Calculated properties

Calculations on CoZnGa [Pmmm] with r2SCAN meta-GGA yield a Ranganathan–Ostoja-Starzewski anisotropy index of 1.1.

With r2SCAN meta-GGA, we obtain for LaPt₂Au₄ [I4/mmm] a zz component of the Au electric-field-gradient tensor in its principal axis system of 23.9 ×10²¹ V/m², a quadrupole asymmetry parameter for gold of 0.97, an abs(CQ) for Au of 317 MHz and a highest nuclear quadrupole resonance frequency of gold of 181 MHz.

With r2SCAN meta-GGA, we obtain for a neutral Vac_Ta center in C15 TaV₂ [Fd-3m] (under tantalum-rich conditions) (remark: ends as V on Ta's site beside a vacancy of V) a formation energy of 3.29 eV.

With HSE06 with spin–orbit coupling, we obtain for mobile holes (h⁺) in Bi₂Ge₃Se₆ [R3m] a maximum S²σ/τ at 300 K of 0.13 ×10¹⁰ W/(m K² s), a maximum S²σ/τ at 600 K of 0.18 ×10¹⁰ W/(m K² s) and a maximum S²σ/τ at 900 K of 0.41 ×10¹⁰ W/(m K² s).

With r2SCAN meta-GGA, we obtain for Sr₅AuZn₄ [P4/mmm] a zz component of the Au electric-field-gradient tensor in its principal axis system of -5.79 ×10²¹ V/m², a quadrupole asymmetry parameter for gold of 0.00, an abs(CQ) for Au of 76.5 MHz and a highest nuclear quadrupole resonance frequency of gold of 38.3 MHz.

With r2SCAN with HSE06 band edges, we obtain for a Cd_Ag center in Ag₆Mo₁₀O₃₃ [P-1] (2i, frac. coords. 0.49 0.45 0.76, atomic μ fixed by the host's decomposition phases) (remark: further charges may be stable) a defect formation energy E^f for a mid-gap Fermi level of 0.26 eV.

With r2SCAN meta-GGA, we obtain for Ti₀.₇La₀.₃O₁.₅₉N₀.₁₈ on top of Si (remark: a learned potential made the glass; this method failed its lab check) an insulator mass density ρ of 4.410 g/cm3 and an insulator ε∞ of 4.755.

Calculations on Be vacancy (V_Be) diffusion in Cd₃BeS₄ [I-42m] (ion charge: 2, path: the easiest that leads in all three directions) with r2SCAN on a learned potential's paths yield an energy barrier to migration in three dimensions using only the diffusing ion's own sites of 3.61 eV.

Calculations on a V_Zn center in monoclinic Sr₂ZnWO₆ with r2SCAN with HSE06 band edges (remark: The perfect crystal gains by a distortion that a defect or a carrier set off in another calculation, so it is probably unstable at 0 K, and these numbers are for the undistorted form) yield a number of unpaired electrons per defect of charge +4 of 0.00, a number of unpaired electrons per defect of charge +2 of 0.00, a number of unpaired electrons per defect of charge +1 of 1, a number of unpaired electrons per defect of charge 0 of 0.00 and a number of unpaired electrons per defect of charge -2 of 0.00.

Calculations on a Cᵢ center in silicon-nitrogen glass (42.9 at.% Si and 57.1 at.% N) (site-averaged) with r2SCAN meta-GGA (remark: the same calculation in HSE06 failed its lab check in oxides; a learned potential made the glass) yield a (2+/+) thermodynamic transition level above the valence band edge of 0.42 eV, a (+/0) thermodynamic transition level above the valence band edge of 0.73 eV, a (0/−) thermodynamic transition level above the valence band edge of 1.99 eV, a (−/2−) thermodynamic transition level above the valence band edge of 1.81 eV, a (2+/0) thermodynamic transition level above the valence band edge of 0.58 eV and a (+/−) thermodynamic transition level above the valence band edge of 1.36 eV.

Calculations on Ti₃FeAl₃Si₂ [P-62m] with r2SCAN with spin–orbit coupling yield a MAE/V of -0.063 MJ/m³ and a magnetic anisotropy ΔE of -0.052 meV per magnetic atom.

With r2SCAN with spin–orbit coupling, we obtain for mobile holes (h⁺) in Na₂SrMg(PO₄)₂ [C2/c] (remark: The holes are so heavy that they may hop rather than move in bands, which the calculation assumes) a maximum S²σ/τ at 300 K of 12 ×10¹⁰ W/(m K² s) and a maximum S²σ/τ at 600 K of 17 ×10¹⁰ W/(m K² s).